First-principles data

DFT (PBEsol) run on Ge₂ZrHfO₆ [Pmm2] finished: formation energy from the elements = -2.3 eV atom⁻¹
DFT (PBEsol) run on Zr₄AlN₃ [P6₃/mmc] finished: formation energy from the elements = -1.6 eV atom⁻¹
DFT (PBE) run on AlSn₂N [P6₃/mmc] finished: formation energy from the elements = 0.4 eV atom⁻¹
DFT (PBEsol) run on SnS [Pnma] finished: formation energy from the elements = -0.5 eV atom⁻¹ [experimental value: formation enthalpy = -105 kJ/mol, or -0.544 eV/atom]
DFT (PBE) run on ScAu2FeO4 [C2/m] finished: formation energy from the elements = -1.5 eV atom⁻¹
MACE-MPA-0 (machine-learned potential) run on BaAl₂ZrO₆ [Imm2] finished: formation energy from the elements = -3.0 eV atom⁻¹
DFT (PBEsol) run on FeGaO2Cl2, sheet finished: formation energy from the elements = -1.3 eV atom⁻¹
DFT (PBE) run on RbGaF₄ [I4̄m2] finished: formation energy from the elements = -2.6 eV atom⁻¹
DFT (PBEsol) run on Li₂CdGeO₄ [C2/m] finished: formation energy from the elements = -1.7 eV atom⁻¹
MACE-MPA-0 (machine-learned potential) run on Chevrel-phase Mo₆LaSe₈ finished: formation energy from the elements = -0.8 eV atom⁻¹
rVV10 run on NbSnMo₂S₈ [P6̄m2] finished: formation energy from the elements = -0.8 eV atom⁻¹
DFT (PBE) run on Li2SrGa2 [I4/mmm] finished: formation energy from the elements = -0.3 eV atom⁻¹
r2SCAN+D4 run on Ga7CCl12 [R-3] (remark: doubtful: it includes the strain energy of another functional's geometry) finished: formation energy from the elements = -0.8 eV atom⁻¹
DFT (PBEsol) run on Ba₂YNbO₆ (barium yttrium niobate) [P4/mmm] finished: formation energy from the elements = -3.1 eV atom⁻¹
MACE-MPA-0 (machine-learned potential) run on Mg2HfSiO6 [Cc] finished: formation energy from the elements = -3.1 eV atom⁻¹
MACE-MPA-0 (machine-learned potential) run on PbAl₂TiO₆ [P4/mmm] finished: formation energy from the elements = -2.3 eV atom⁻¹